First-principles data

Q: What does r²SCAN+rVV10 give for triclinic C₃₀H₃₀N₄O₈ in P-1, no. 2?
A: The electrons per atom (filled shells, C 2p) is 2.6, the band centre from the valence band top (filled shells, C 2p) is -5.85 eV, the electrons per atom (filled shells, H 1s) is 0.6, the band centre from the valence band top (filled shells, H 1s) is -6.23 eV, the electrons per atom (filled shells, O 2p) is 4.7 and the band centre from the valence band top (filled shells, O 2p) is -4.85 eV.

Task: estimate the r²SCAN result for tetragonal Bi₂HoO₄Br in P4/mmm, no. 123.
Answer: electrons per atom (filled shells, Ho 5d) 1.1, band centre from the valence band top (filled shells, Ho 5d) -3.10 eV, electrons per atom (filled shells, Bi 6s) 1.7, band centre from the valence band top (filled shells, Bi 6s) -8.32 eV, electrons per atom (filled shells, Bi 6p) 1.4 and band centre from the valence band top (filled shells, Bi 6p) -3.51 eV

Task: estimate the r²SCAN+U result for monoclinic KFe₃H₂As₄O₁₆ in C2/c, no. 15.
Answer: electrons per atom (filled shells, As 4s) 0.5, band centre from the valence band top (filled shells, As 4s) -8.69 eV, electrons per atom (filled shells, As 4p) 1.2, band centre from the valence band top (filled shells, As 4p) -4.72 eV, electrons per atom (filled shells, O 2p) 5.0 and band centre from the valence band top (filled shells, O 2p) -2.53 eV

Q: What does r²SCAN+rVV10 give for tetragonal Cd₄AsTe₂I in I-42m, no. 121?
A: The electrons per atom (filled shells, Te 5s) is 1.9, the band centre from the valence band top (filled shells, Te 5s) is -10.77 eV, the electrons per atom (filled shells, Te 5p) is 5.1, the band centre from the valence band top (filled shells, Te 5p) is -1.98 eV, the electrons per atom (filled shells, I 5p) is 5.6 and the band centre from the valence band top (filled shells, I 5p) is -2.88 eV.

Q: What does r²SCAN give for tetragonal ScSmGe in I4/mmm, no. 139?
A: The electrons per atom (filled shells, Sm 5d) is 2.1, the band centre from the Fermi level (filled shells, Sm 5d) is -1.67 eV, the electrons per atom (filled shells, Sc 3d) is 1.8, the band centre from the Fermi level (filled shells, Sc 3d) is -1.50 eV, the electrons per atom (filled shells, Ge 4s) is 1.4 and the band centre from the Fermi level (filled shells, Ge 4s) is -8.36 eV.

Q: What does r²SCAN give for TaPd12Cu6 in R-3?
A: The electrons per atom (filled shells, Ta 5d) is 3.5, the band centre from the Fermi level (filled shells, Ta 5d) is -3.57 eV, the electrons per atom (filled shells, Pd 4d) is 9.4, the band centre from the Fermi level (filled shells, Pd 4d) is -2.86 eV, the electrons per atom (filled shells, Cu 3d) is 9.8 and the band centre from the Fermi level (filled shells, Cu 3d) is -2.25 eV.

Task: estimate the r²SCAN+U result for KCu2SnF8 in P-1.
Answer: electrons per atom (filled shells, K 3p) 6.0, band centre from the Fermi level (filled shells, K 3p) -13.16 eV, electrons per atom (filled shells, Cu 3d) 9.5, band centre from the Fermi level (filled shells, Cu 3d) -3.00 eV, electrons per atom (filled shells, Sn 5s) 0.5 and band centre from the Fermi level (filled shells, Sn 5s) -10.00 eV

Task: estimate the r²SCAN result for cubic FeCo₅S₈ in F-43m, no. 216.
Answer: electrons per atom (filled shells, Co 3d) 7.6, band centre from the valence band top (filled shells, Co 3d) -2.33 eV, electrons per atom (filled shells, Fe 3d) 6.4, band centre from the valence band top (filled shells, Fe 3d) -3.15 eV, electrons per atom (filled shells, S 3p) 4.6 and band centre from the valence band top (filled shells, S 3p) -4.39 eV

Task: estimate the r²SCAN result for tetragonal AuPd₄Ca₂As₃ in P-4m2, no. 115.
Answer: electrons per atom (filled shells, Pd 4d) 9.3, band centre from the Fermi level (filled shells, Pd 4d) -3.33 eV, electrons per atom (filled shells, Au 5d) 9.8, band centre from the Fermi level (filled shells, Au 5d) -4.40 eV, electrons per atom (filled shells, As 4s) 1.7 and band centre from the Fermi level (filled shells, As 4s) -11.56 eV

Q: What does r²SCAN+rVV10 give for rhombohedral HfIn₃Y₃Te₈ in R-3m, no. 166?
A: The electrons per atom (filled shells, Y 4d) is 1.9, the electrons per atom (filled shells, In 5s) is 1.8, the band centre from the Fermi level (filled shells, In 5s) is -4.11 eV, the electrons per atom (filled shells, In 5p) is 1.1, the electrons per atom (filled shells, Hf 5d) is 2.7 and the electrons per atom (filled shells, Te 5s) is 1.7.

Task: estimate the r²SCAN result for Ba4Ni3CoS8 in Amm2.
Answer: electrons per atom (filled shells, S 3p) 5.1 and band centre from the Fermi level (filled shells, S 3p) -3.07 eV

Task: estimate the r²SCAN result for La2Pt4AgAs3 in P-4m2.
Answer: electrons per atom (filled shells, Ag 4d) 9.8, band centre from the Fermi level (filled shells, Ag 4d) -5.07 eV, electrons per atom (filled shells, As 4s) 1.6, band centre from the Fermi level (filled shells, As 4s) -11.94 eV, electrons per atom (filled shells, As 4p) 3.6 and band centre from the Fermi level (filled shells, As 4p) -4.46 eV

Q: What does r²SCAN give for AgCO2 in P21/c?
A: The electrons per atom (filled shells, Ag 4d) is 9.9, the band centre from the valence band top (filled shells, Ag 4d) is -1.90 eV, the electrons per atom (filled shells, C 2p) is 1.9, the band centre from the valence band top (filled shells, C 2p) is -7.37 eV, the electrons per atom (filled shells, O 2p) is 4.7 and the band centre from the valence band top (filled shells, O 2p) is -4.52 eV.

Task: estimate the r²SCAN result for CaRh3Sn2 in P6mm.
Answer: electrons per atom (filled shells, Rh 4d) 8.6, band centre from the Fermi level (filled shells, Rh 4d) -2.14 eV, electrons per atom (filled shells, Sn 5s) 1.4, band centre from the Fermi level (filled shells, Sn 5s) -7.97 eV, electrons per atom (filled shells, Sn 5p) 2.7 and band centre from the Fermi level (filled shells, Sn 5p) -3.36 eV

Q: What does r²SCAN give for monoclinic Au₂Sr₆N in P2₁/c, no. 14?
A: The electrons per atom (filled shells, Au 5d) is 9.9, the band centre from the Fermi level (filled shells, Au 5d) is -4.66 eV, the electrons per atom (filled shells, N 2p) is 4.9 and the band centre from the Fermi level (filled shells, N 2p) is -2.22 eV.

Q: What does r²SCAN+rVV10 give for monoclinic SmKGeSe₄ in P2₁, no. 4?
A: The electrons per atom (filled shells, Se 4p) is 4.6 and the band centre from the valence band top (filled shells, Se 4p) is -1.83 eV.

Task: estimate the r²SCAN result for ThRh4B4 in P42/nmc.
Answer: electrons per atom (filled shells, Th 6d) 2.5, band centre from the Fermi level (filled shells, Th 6d) -3.81 eV, electrons per atom (filled shells, Th 5f) 0.6, band centre from the Fermi level (filled shells, Th 5f) -2.75 eV, electrons per atom (filled shells, Rh 4d) 8.1 and band centre from the Fermi level (filled shells, Rh 4d) -3.53 eV

Task: estimate the r²SCAN result for AlZr4N2S in P-6m2.
Answer: electrons per atom (filled shells, Al 3p) 2.2, band centre from the Fermi level (filled shells, Al 3p) -2.43 eV, electrons per atom (filled shells, Zr 4d) 2.8, band centre from the Fermi level (filled shells, Zr 4d) -3.27 eV, electrons per atom (filled shells, N 2p) 4.0 and band centre from the Fermi level (filled shells, N 2p) -5.53 eV

Task: estimate the r²SCAN result for Sc5GaGe2 in I4/mcm.
Answer: electrons per atom (filled shells, Sc 3d) 1.8, band centre from the Fermi level (filled shells, Sc 3d) -1.58 eV, electrons per atom (filled shells, Ga 4s) 1.3, band centre from the Fermi level (filled shells, Ga 4s) -6.33 eV, electrons per atom (filled shells, Ga 4p) 3.0 and band centre from the Fermi level (filled shells, Ga 4p) -1.66 eV

Q: What does r²SCAN+U give for trigonal CrYbTeO₆ in P-31c, no. 163?
A: The electrons per atom (filled shells, Te 5s) is 0.7, the band centre from the valence band top (filled shells, Te 5s) is -9.98 eV, the electrons per atom (filled shells, Te 5p) is 1.2, the band centre from the valence band top (filled shells, Te 5p) is -6.17 eV, the electrons per atom (filled shells, O 2p) is 5.0 and the band centre from the valence band top (filled shells, O 2p) is -3.26 eV.

Q: What does r²SCAN+rVV10 give for triclinic C₄H₁₀I₃NZr in P-1, no. 2?
A: The electrons per atom (filled shells, N 2p) is 3.7, the band centre from the valence band top (filled shells, N 2p) is -3.81 eV, the electrons per atom (filled shells, H 1s) is 0.7, the band centre from the valence band top (filled shells, H 1s) is -5.11 eV, the electrons per atom (filled shells, Zr 4d) is 2.4 and the band centre from the valence band top (filled shells, Zr 4d) is -2.47 eV.

Task: estimate the r²SCAN result for tetragonal Ru₂NbHf in P4/mmm, no. 123.
Answer: electrons per atom (filled shells, Hf 5d) 2.9, band centre from the Fermi level (filled shells, Hf 5d) -3.51 eV, electrons per atom (filled shells, Nb 4d) 4.0, band centre from the Fermi level (filled shells, Nb 4d) -3.44 eV, electrons per atom (filled shells, Ru 4d) 7.3 and band centre from the Fermi level (filled shells, Ru 4d) -3.41 eV

Q: What does r²SCAN+rVV10 give for Rb4Au2AsP in Amm2?
A: The electrons per atom (filled shells, Rb 4p) is 6.0, the band centre from the valence band top (filled shells, Rb 4p) is -12.34 eV, the electrons per atom (filled shells, Au 5d) is 9.7, the band centre from the valence band top (filled shells, Au 5d) is -3.97 eV, the electrons per atom (filled shells, As 4s) is 1.8 and the band centre from the valence band top (filled shells, As 4s) is -9.99 eV.

Q: What does r²SCAN give for C11b Ni₂Ta?
A: The electrons per atom (filled shells, Ta 5d) is 4.1, the band centre from the Fermi level (filled shells, Ta 5d) is -3.21 eV, the electrons per atom (filled shells, Ni 3d) is 8.8 and the band centre from the Fermi level (filled shells, Ni 3d) is -2.27 eV.